Computed values

Calculations on In3GaTe4 (I-42m) with r2SCAN yield a frequency of the lowest Γ-point optical mode (negative values denote imaginary frequencies) of -35.64 cm⁻¹.

Calculations on ZrAgSiAs (P4/nmm) with SevenNet-l3i5 (machine-learned potential) yield a frequency of the lowest Γ-point optical mode (negative values denote imaginary frequencies) of 54.68 cm⁻¹.

Calculations on rutile-type ZrO2 (on the lattice of SnO2) with PBE yield a frequency of the lowest Γ-point optical mode (negative values denote imaginary frequencies) of 85.50 cm⁻¹.

With LDA, we obtain for a two-dimensional crystal of ordered In0.5Ga0.5Te a frequency of the lowest Γ-point optical mode (negative values denote imaginary frequencies) of 36.07 cm⁻¹.

Calculations on AuPt (P4/mmm) with PBEsol yield a frequency of the lowest Γ-point optical mode (negative values denote imaginary frequencies) of 102.5 cm⁻¹.

With SevenNet-l3i5 (machine-learned potential), we obtain for RuPt2Ni3Si6 (P4mm) (remark: doubtful: it relaxed to a cell whose proportions differ from the given one's by over 8%) a frequency of the lowest Γ-point optical mode (negative values denote imaginary frequencies) of 36.35 cm⁻¹.

With MACE-MPA-0 (machine-learned potential), we obtain for 4H-Ag (P63/mmc) (+0.75% uniaxial strain along [1-100]) a frequency of the lowest Γ-point optical mode (negative values denote imaginary frequencies) of 45.34 cm⁻¹.

Calculations on ordered Mg0.5Zn0.5Te (P3m1) with PBEsol yield a frequency of the lowest Γ-point optical mode (negative values denote imaginary frequencies) of 35.57 cm⁻¹.

With PBE, we obtain for Zn5SSe3Te (Imm2) (+0.8% biaxial strain in the (001) plane) a frequency of the lowest Γ-point optical mode (negative values denote imaginary frequencies) of 47.04 cm⁻¹.

Calculations on AlZn (Pmma) with PBE yield a frequency of the lowest Γ-point optical mode (negative values denote imaginary frequencies) of 62.78 cm⁻¹.

With MACE-MPA-0 (machine-learned potential), we obtain for Ti2PdZn (P4/mmm) (+2% biaxial strain in the (001) plane) a frequency of the lowest Γ-point optical mode (negative values denote imaginary frequencies) of 111.2 cm⁻¹.

With r2SCAN, we obtain for CdZn2OTe2 (Cm) a frequency of the lowest Γ-point optical mode (negative values denote imaginary frequencies) of -78.88 cm⁻¹.

With PET-MAD-S 1.6 (machine-learned potential), we obtain for BaFI (F-43m) a frequency of the lowest Γ-point optical mode (negative values denote imaginary frequencies) of -46.62 cm⁻¹.

Calculations on ordered Ge0.25Si0.75 (Imm2) (+0.5% biaxial strain in the (010) plane) with SevenNet-0 (machine-learned potential) yield a frequency of the lowest Γ-point optical mode (negative values denote imaginary frequencies) of 94.37 cm⁻¹.

With revPBE, we obtain for TaTiN2 (P4/mmm) (+2.4% biaxial strain in the (001) plane, other dimensions held) a frequency of the lowest Γ-point optical mode (negative values denote imaginary frequencies) of 131.1 cm⁻¹.

With PBE, we obtain for anatase TiO2 (+1% uniaxial strain along [110]) a frequency of the lowest Γ-point optical mode (negative values denote imaginary frequencies) of 106.7 cm⁻¹.

With PBEsol, we obtain for α-quartz SiO2 (P3221) (-1% biaxial strain in the (0001) plane) a frequency of the lowest Γ-point optical mode (negative values denote imaginary frequencies) of 125.2 cm⁻¹ and an average ε∞ of 2.507. In the lab, unstrained SiO2 (α-quartz, P3121) shows an electronic permittivity of 2.4.

With PBEsol, we obtain for MnSe (P6_3/mmc) (+1% uniaxial strain along [0001]) a frequency of the lowest Γ-point optical mode (negative values denote imaginary frequencies) of 99.83 cm⁻¹.

Calculations on Hg4SSeTe2 (P3m1) with Stillinger-Weber (force field) yield a frequency of the lowest Γ-point optical mode (negative values denote imaginary frequencies) of 28.40 cm⁻¹.

With CHGNet 0.3.0 (machine-learned potential), we obtain for CoZn (P-6m2) (+2.25% biaxial strain in the (0001) plane, other dimensions held) a frequency of the lowest Γ-point optical mode (negative values denote imaginary frequencies) of 109.7 cm⁻¹.

Calculations on SbBN2 (R3m) with PET-OMat-S (machine-learned potential) yield a frequency of the lowest Γ-point optical mode (negative values denote imaginary frequencies) of 183.2 cm⁻¹.

With PBE, we obtain for Sc4In3N7 (C2/m) a frequency of the lowest Γ-point optical mode (negative values denote imaginary frequencies) of 127.0 cm⁻¹, an average ε∞ of 9.620 and an isotropically averaged refractive index n(λ → ∞) of 3.102.

Calculations on ordered Sn0.25Si0.75C (P-43m) (-2.4% uniaxial strain along [111]) with LDA yield a frequency of the lowest Γ-point optical mode (negative values denote imaginary frequencies) of 222.0 cm⁻¹, an average ε∞ of 7.831 and an isotropically averaged refractive index n(λ → ∞) of 2.798.

Calculations on ZnCu2 (I4/mmm) (+1% biaxial strain in the (001) plane) with PET-MAD-S 1.6 (machine-learned potential) yield a frequency of the lowest Γ-point optical mode (negative values denote imaginary frequencies) of 191.8 cm⁻¹.